Calculated properties

formula & space group & method & mean atomic volume [Å³ per atom] \\
\hline
SnZn$_2$ON$_2$ & Cmc2$_1$, no. 36 & r2SCAN & 12.9 \\